DFT results

r2SCAN gives Cl_Se (5-fold site) in RbSnSe₂S (P1̄) (site fraction 1/12) a substitution energy of -0.10 eV.
LDA gives Cl_Se (site 2 of 4) in TaPt₃Se₈ (P3̄m1) (site fraction 1/24) (remark: doubtful: it includes the strain energy of another functional's geometry) a substitution energy of 0.07 eV.